First-principles data

EAM (force field) run on orthorhombic W3Al in Immm, under uniaxial strain of +1.2% in the [001] direction finished: strain energy Es = 2.078 meV atom⁻¹, axial stress under uniaxial loading (tensile positive) = 3.380 GPa
MACE-MPA-0 (machine-learned potential) run on α-Zr in P63/mmc, +3% biaxial strain in the (10-10) plane finished: strain energy Es = 18.76 meV atom⁻¹, average in-plane stress (tensile positive) = 4.204 GPa
PW91 run on triclinic Sn2Ge5Si5 in P1, under +1.5% shear between [010] and [001] finished: strain energy Es = 0.614 meV atom⁻¹, shear stress component = 0.515 GPa
GGA-PBE run on cotunnite HfO2 in Pnma, -0.75% biaxial strain in the (100) plane finished: strain energy Es = 1.351 meV atom⁻¹, average in-plane stress (tensile positive) = -2.798 GPa
SevenNet-0 (machine-learned potential) run on tetragonal molybdenum iron boride in P4/mbm, under uniaxial strain of +1% in the [100] direction finished: strain energy Es = 0.584 meV atom⁻¹, axial stress under uniaxial loading (tensile positive) = 1.771 GPa
MACE-MPA-0+D3(BJ) (machine-learned potential) run on Sn5S9Se, 2D slab, +1% in-plane biaxial strain finished: strain energy Es = 2.402 meV atom⁻¹, mean in-plane 2D stress (positive = tensile) = 0.950 N/m
r²SCAN run on monoclinic K2TaNbO6 in Pm, ε_biax = -2.25% in the (001) plane, all other strains zero finished: strain energy Es = 18.63 meV atom⁻¹, average in-plane stress (tensile positive) = -11.27 GPa
GGA-PBEsol run on orthorhombic CdAs in Pbca, ε_biax = +1.6% in the (001) plane, all other strains zero finished: strain energy Es = 4.435 meV atom⁻¹, average in-plane stress (tensile positive) = 2.103 GPa